* YAG (Y3Al5O12) (Ia-3d), K on Y's site: hybrid DFT (HSE06) full width at half maximum of the emission band at room temperature for electron capture at charge -1 0.74 eV
* α-Al2O3 (R-3c), C on Al's site next to a vacancy of O, net spin 1 μB at charge +2 and 0 μB at charge +1: DD-r2SCAN (remark: one charge is never the lowest (negative U); a lower electronic state was found; such values missed their lab check) vertical PL energy, conduction band electron captured by the defect at q = +2 2.79 eV, vertical absorption energy for exciting an electron from the defect at charge +1 to the conduction band 8.97 eV, vertical transition energy for radiative hole capture, initial charge state +1 1.18 eV, vertical photoionisation energy for hole release from charge state +2 7.36 eV